{"formula": "gaseous SiCl3(SH)⁻", "case": "doublet, anion of: trichloro(sulfanyl)silane", "xc": "ωB97X-D3(BJ)", "zero-point energy [eV]": 0.387, "lowest harmonic wavenumber [cm-1]": 96, "highest harmonic wavenumber [cm-1]": 2766}
{"formula": "zinc-blende GaP", "sg": "F-43m", "case": "interstitial Ga, charge +2, spin 1/2, about Td symmetry, nucleus: P with 4 Ga at 2.33 to 2.37 Å, 4.57 Å from the atom with the most spin, mean of 12 alike", "xc": "DD-PBE0 on HSE06 geometries", "net spin on the atom (in its Voronoi cell) [electrons]": 0.007}
{"formula": "Si0.5Ge0.5(100)-(2×1), with one F on each dimer atom", "case": "etch step (*Ge)2(*SiF)GeF + F2(g) → (*Ge)(*SiF)GeF2 + *GeF (F2 breaking the Ge-Ge back bond), 1.22 nm² surface cell", "xc": "rev-vdW-DF2//r²SCAN+rVV10", "remark": "not checked against measurements; one random arrangement of the alloy", "adsorption energy before reaction (negative if bound) [eV]": -0.15, "reaction energy (from the separated reactants to the product) [eV]": -5.52}
{"formula": "the reaction Al(Me-amd)(C2H5)* → Al(C2H5)* + Me-amd* on Al-terminated RuAl(100)", "case": "Me-amd: N,N'-dimethylacetamidinate", "xc": "harmonic transition-state theory on RPBE//rev-vdW-DF2", "log10 of the forward rate constant in s⁻¹ (200 °C)": 9.0, "log10 of the forward rate constant in s⁻¹ (300 °C)": 9.9, "log10 of the forward rate constant in s⁻¹ (400 °C)": 10.6, "log10 of the backward rate constant in s⁻¹ (300 °C, per site at unit coverages)": 9.0}
{"formula": "amorphous Al2O3 with 7.2 F atoms/nm²", "case": "C atom (bonded to 3 H and C; one of 4 alike) of intact adsorbed SiH3(NiPr2), adsorbed at a surface density of 0.90 × 10¹⁴ per cm²", "xc": "PBEsol ΔSCF on r²SCAN+rVV10 geometries", "remark": "its lab check passed, but had no case like this; one small patch, and a learned potential made the glass; the surface is metastable, as it has a lower form; a bond of the surface opens", "core-level C 1s binding energy (from the vacuum level of the adsorbate-free surface, calibrated to one measured line) [eV]": 291.14}
{"formula": "reaction NO* → N* + O* on Si-terminated ZrSi2(021) (axes c < a < b)", "xc": "rev-vdW-DF2", "remark": "this method missed its lab check; the surface itself rearranges; no saddle was found on the path", "energy of the proposed path's top above the adsorbed reactant [eV]": 0.18}
{"formula": "polar orthorhombic (Pca21) ZrO2 with Ti on 6.25% of the cation sites", "case": "(111) film at -2% biaxial strain, one quasi-random Zr30Ti2O64 cell, uniform polarization reversal with oxygen crossing the cation planes, through Pbcm", "xc": "LDA", "remark": "the same calculation in r2SCAN+rVV10 missed its lab check; real films switch at far lower fields", "intrinsic coercive field from the path's steepest slope (forward) [MV/cm]": 13.4, "intrinsic coercive field from the path's steepest slope (backward) [MV/cm]": 13.0}
{"formula": "Heusler InNi2Ti", "case": "cell and coordinates from the r²SCAN meta-GGA", "xc": "LAK + Boltzmann transport with a constant relaxation time", "remark": "the same calculation in r2SCAN missed its lab check on Hall coefficients for a constant mean free path; the lattice has imaginary phonons at 295 K in one or more functionals; the mean Hall coefficient's sign depends on the scattering that is assumed", "ordinary weak-field Hall coefficient at 295 K (negative if electron-like) [×10⁻¹⁰ m³/C]": 0.547}
{"formula": "two-atom system of uncharged Br and Ta in free space", "case": "ΔE = E_pair − ΣE_atom, lowest electronic state identified", "xc": "scalar-relativistic r²SCAN", "remark": "not checked against measurements", "interaction energy (0.35 Å apart) [eV]": 8737.5, "interaction energy (0.4 Å apart) [eV]": 5954.2, "interaction energy (0.45 Å apart) [eV]": 4195.1, "interaction energy (0.5 Å apart) [eV]": 3014.3, "interaction energy (0.6 Å apart) [eV]": 1577.9, "interaction energy (0.7 Å apart) [eV]": 876.6}
{"formula": "gaseous triethoxyarsine (As(OEt)3)", "case": "C atom (bonded to 3 H and C; one of 3 alike), one molecule in free space", "xc": "RPBE ΔSCF on r²SCAN+rVV10 geometries", "remark": "its lab check passed, but lacked some of these elements", "core-level C 1s binding energy (from the vacuum level, calibrated to one measured line) [eV]": 290.52, "core-level C 1s binding-energy shift (relative to C bonded to 4 H in gaseous CH4) [eV]": -0.32}
{"formula": "β-ZrF4(100)", "case": "ligand transfer F* + BCl3 → Cl* + BFCl2, which hands Cl to a top Zr atom (originally bonded to 6 F; already with 2 Cl in place of as many F), 1.54 nm² cell", "xc": "r²SCAN+rVV10", "remark": "this method missed its lab check on barriers", "activation barrier (from the adsorbed state) [eV]": 0.90, "transition-state energy (relative to the separated reactants) [eV]": 0.37, "reverse barrier (from an intermediate) [eV]": 0.25}
{"formula": "amorphous multicomponent oxide with In, Ga and Zn cations in a mole ratio of 2:1:1", "case": "In atom (bonded to 6 O; 3.41 Å from the defect) at interstitial H (charge -1; as H on metal; nearest metals Zn at 1.6 Å, In at 2.1 Å, Ga at 2.7 Å, Zn at 2.8 Å and In at 3.2 Å)", "xc": "HSE06 on r²SCAN geometries", "remark": "such values missed their lab check, which had only other elements; a learned potential made the glass; usually not the lowest form at this charge", "quadrupole coupling C_Q of ¹¹⁵In [MHz]": 341}
{"formula": "pristine Mo(110)", "case": "reaction Ru(EtCp)2 → C14H17Ru* + H* (by C-H scission; Ru(EtCp)2 = bis(ethylcyclopentadienyl)ruthenium), 1.12 nm² slab cell, gas phase at 10 Pa", "xc": "transition-state theory on optB88-vdW//r²SCAN+rVV10", "remark": "r2SCAN+rVV10 missed its lab check on sticking probabilities; crowded by its periodic images; the adsorbed molecule has a nearly broken bond", "log10 of the net rate per site in s⁻¹, ignoring competing reactions (150 °C)": 4.2, "log10 of the net rate per site in s⁻¹, ignoring competing reactions (250 °C)": 4.1, "log10 of the net rate per site in s⁻¹, ignoring competing reactions (350 °C)": 4.1, "log10 of the net rate per site in s⁻¹, ignoring competing reactions (450 °C)": 4.1}
{"formula": "NH2-terminated α-cristobalite SiO2(101) (4.9 NH2/nm²)", "case": "reaction aniline → NHPh* + H* (by N-H scission, opening one of the surface's Si-O bonds), 1.63 nm² supercell", "xc": "r²SCAN+rVV10", "remark": "the slab has a lower form; the surface is metastable, as it has a lower form", "Bader charge of the reacting O atom at the transition state [e]": -1.54, "Bader charge of the reacting Si atom at the transition state [e]": 3.29, "Bader charge of the reacting N atom at the transition state [e]": -1.45, "Bader charge of the reacting H atom at the transition state [e]": 0.61}
{"formula": "substitutional Zr–Te vacancy complex, with Zr at the Mo site, in freestanding monolayer 2H-MoTe2", "xc": "rev-vdW-DF2", "remark": "not checked against measurements", "binding energy (positive if they attract) (between neutral defects) [eV]": 0.27}
{"formula": "amorphous carbon hydrogenated to 36 at.% H (model composition C96H54)", "case": "reaction C=C + HF → C(F)-CH of one molecule with one C=C bond, at one 1.35 Å bond picked as typical, with the attacked C bonded to 3 C, and the double bond's other C to 1 H and 2 C at angles of 120° and 124° to the bond", "xc": "rev-vdW-DF2 on r²SCAN+rVV10 geometries", "remark": "barely checked against measurements; the glass is a bond-switching model; probably about 0.2 eV too low, to judge by coupled cluster on molecules", "transition-state energy (relative to the free gas and the empty glass) [eV]": 1.72, "activation barrier (from the molecule's lowest state beside the bond) [eV]": 2.06}
{"formula": "gaseous MoPhCl5", "case": "name: pentachloro(phenyl)molybdenum", "xc": "ωB97M-V//ωB97X-D3(BJ)", "remark": "not checked against measurements", "vertical ionization energy [eV]": 9.15, "adiabatic ionization energy (the cation is rearranged) [eV]": 6.24, "vertical electron affinity [eV]": 4.30}
{"formula": "S on an interfacial Si site (coincidence interface, Si-terminated CoSi2(111) / Ti(0001))", "case": "0.86 nm² of interface per solute atom, supercell with 7:12 surface cells, rotation angle 10.9°, in-plane strains in Ti of -2.2% and -2.2%", "xc": "GGA-PBEsol", "remark": "the same calculation in r2SCAN missed its lab check; an idealized interface, with no sites tried inside the Ti; the partner has distorted; the fracture surfaces are metastable; the interface was relaxed in a higher electronic state; the conductor would break within itself first", "Rice-Wang change in the work of separation per solute atom (negative if embrittling) (solute on the CoSi2 fracture surface) [eV]": -0.11}
{"formula": "an O vacancy near the interface of amorphous Al2O3 on β-Ga2O3(-201)", "case": "3.1 Å into the β-Ga2O3 from interface 2, at a site bonded to 3 Ga", "xc": "HSE06", "remark": "one site in one model; a metastable level; this method missed its lab check", "transition level above valence band of β-Ga2O3 (+2/+1) [eV]": 3.60, "transition level below conduction band of β-Ga2O3 (+2/+1) [eV]": 0.59, "transition level above valence band of amorphous Al2O3 (+2/+1) [eV]": 2.90, "transition level below conduction band of amorphous Al2O3 (+2/+1) [eV]": 2.54, "transition level above valence band of β-Ga2O3 (+1/0) [eV]": 3.10, "transition level below conduction band of β-Ga2O3 (+1/0) [eV]": 1.09}
{"formula": "diamond cubic Si", "sg": "Fd-3m", "case": "substitutional Se (Se_Si), +1 charge state with 1 unpaired e⁻, excluding scattering by free carriers", "xc": "r²SCAN + T-matrix and Boltzmann transport", "remark": "this method missed its lab check on dopants that give free carriers; leaves out scattering by the defect's spin or reorientation", "lattice thermal conductivity at 300 K (1e17 defects/cm³) [W/(m K)]": 164, "lattice thermal conductivity at 300 K (1e18 defects/cm³) [W/(m K)]": 159, "lattice thermal conductivity at 300 K (1e19 defects/cm³) [W/(m K)]": 131, "lattice thermal conductivity at 300 K (1e20 defects/cm³) [W/(m K)]": 71.9}
{"formula": "PbTe", "sg": "Fm-3m", "xc": "r²SCAN", "Bader charge of Pb (on the site beside 6 Te) [e]": 0.77, "Bader charge of Te (on the site beside 6 Pb) [e]": -0.77}
{"formula": "B3Nb2", "sg": "Cmcm", "case": "r²SCAN meta-GGA geometry, axes labelled b, a, c from longest to shortest", "xc": "HSE06", "mean Fermi velocity [×10⁵ m/s]": 7.86}
{"formula": "Lu2Ni2In", "sg": "P4/mbm", "case": "r2SCAN structure", "xc": "r²SCAN", "ballistic conductance per area (across the (001) plane) [×10¹⁵ S/m²]": 0.500, "ballistic conductance per area (across the (100) plane) [×10¹⁵ S/m²]": 0.405, "ballistic conductance per area (across the (110) plane) [×10¹⁵ S/m²]": 0.426, "ballistic conductance per area (across the (101) plane) [×10¹⁵ S/m²]": 0.520, "ballistic conductance per area (across the (111) plane) [×10¹⁵ S/m²]": 0.530}
{"formula": "bare CoSi2(111), ending in a Si-Co-Si trilayer", "case": "F atom (in C2F3O; bonded to C; one of 3 alike) of reacted CF3COOH (split into OH (on Co and Si) and C2F3O (on Co and Si)), coverage 0.91 per nm²", "xc": "r²SCAN on r²SCAN+rVV10 geometries", "remark": "other products may be lower", "Bader charge of F (ground state) [e]": -0.66, "Bader charge of F (with the core hole, counting its charge) [e]": 0.04, "adsorbate's gain of Bader electrons with the core hole (which overstates the charge transfer)": 0.58, "range of the initial-state F 1s shifts over the like atoms (highest less lowest) [eV]": 0.15}
{"formula": "InSb", "sg": "F-43m", "case": "substitutional Fe on the In site at the (111) intrinsic stacking fault, charge state 0", "xc": "PBEsol on r²SCAN geometries", "remark": "not checked against measurements", "segregation energy (on the site nearest the fault plane, negative if bound) [eV]": -0.021}
{"formula": "layered hexagonal (held flat) GaN with Dy on 25% of the cation sites", "case": "stress-free, one quasi-random Ga36Dy12N48 cell", "xc": "r²SCAN", "remark": "not checked against measurements", "lattice constant a [Å]": 3.479, "lattice constant c [Å]": 4.829}
{"formula": "an adlayer of atomic O on Si-terminated MnP-type RhSi(011) (axes b < a < c)", "case": "1.58 nm² cell", "xc": "rev-vdW-DF2", "remark": "not checked against measurements; the surface itself rearranges; at best metastable in rev-vdW-DF2; lies above a mixture of thinner and denser layers in rev-vdW-DF2; may be far too high, as forms that rebuild the surface were set aside", "mean formation energy per adsorbate (12.6 per nm², against O2(g)) [eV]": -2.47}
{"formula": "the reaction CH3CH* → CH2CH* + H* on Al-terminated Al3Ti(110)", "xc": "RPBE//rev-vdW-DF2", "activation barrier from the adsorbed reactant [eV]": 1.31}
{"formula": "H at the Ta-terminated Cu(111)/B1-TaN(111) coincidence interface", "case": "0.72 nm² of interface per solute atom, surface cell ratio 13:9, relative rotation 13.9°, residual TaN strain -2.3% / -2.3%", "xc": "r²SCAN", "remark": "not checked against measurements; an idealized interface, with no sites tried inside the TaN; the partner has distorted; the conductor would break within itself first", "free-surface segregation energy from an interstitial site in bulk Cu (negative if bound) (solute on the TaN fracture surface) [eV]": -1.84}
{"formula": "Rh", "sg": "Fm-3m", "case": "substitutional-interstitial Al-C pair (Al on the Rh site), 108 atoms in the defect-free supercell", "xc": "r²SCAN", "Al-C distance (in the most stable configuration found) [Å]": 3.36}
{"formula": "HCO* on Si-terminated t-MoSi2(112)", "xc": "rev-vdW-DF2", "remark": "this method missed its lab check", "formation energy (against CH4(g), H2O(g) and H2(g)) [eV]": 1.30}
{"formula": "insertion reaction TaI5 + SiH2 → Ta(SiH2I)I4 in the gas phase", "xc": "ωB97M-V//ωB97X-D3(BJ)", "remark": "this method missed its lab check on transition metals' reaction enthalpies; the bond is only partly broken in the product", "reaction enthalpy at 298 K [kJ/mol]": -227.9, "Gibbs energy of reaction at 100 °C and 1 bar [kJ/mol]": -167.5, "Gibbs energy of reaction at 200 °C and 1 bar [kJ/mol]": -151.0, "Gibbs energy of reaction at 300 °C and 1 bar [kJ/mol]": -134.6, "Gibbs energy of reaction at 400 °C and 1 bar [kJ/mol]": -118.4}